First-principles data

| crystal | space group | method | result |
|---|---|---|---|
| Cd4S3Se | Cm | TM | median energy of the optical transitions 5.349 eV |
| ZnHg3V4O14 | C2 | HSE06 | median energy of the optical transitions 7.070 eV |
| Cs2Rb4Au6Sb3As | Pm, monoclinic | PBEsol | median energy of the optical transitions 2.837 eV; energy of mixing from CsRb2Au3Sb2 and CsRb2Au3As2 in the R-3m structure 2.216 meV/atom |
| ordered OsSi0.75Ge0.25 | R3, rhombohedral | evGW0@PBEsol | median energy of the optical transitions 3.783 eV |